- ZrGaSi₂ (Cmmm): r2SCAN meta-GGA magnetization M 0.00 μB per atom